formula; functional; energy relative to the starting structure [eV]
Si: the Si(001) surface with 1 C, 2 Cl and 1 Si added, structure 72e4f4; PBEsol; -2.32